DFT results

Q: What does GGA-PBEsol give for the (10-10) surface plane of lonsdaleite germanium (3.5 Å film with H-terminated surfaces)?
A: The distance between the slab's top and bottom atomic planes, not counting H is 1.071 Å and the closest contact distance among atoms other than hydrogen is 2.425 Å.

Task: estimate the GGA-PBEsol result for the (001) surface plane of BC8 carbon (6.7 Å film with H-terminated surfaces).
Answer: distance between the slab's top and bottom atomic planes, not counting H 5.188 Å and closest contact distance among atoms other than hydrogen 1.448 Å

Q: What does GGA-PBEsol give for the (10-10) surface plane of ordered Sn0.5Ge0.5 (P-3m1, trigonal) (11.1 Å film with H-terminated surfaces)?
A: The distance between the slab's top and bottom atomic planes, not counting H is 9.047 Å and the closest contact distance among atoms other than hydrogen is 2.467 Å.

Q: What does GGA-PBE give for the (100) surface plane of ordered Si0.5Ge0.5 (Pmma, orthorhombic) (15.8 Å film with H-terminated surfaces)?
A: The distance between the slab's top and bottom atomic planes, not counting H is 13.90 Å and the closest contact distance among atoms other than hydrogen is 2.363 Å.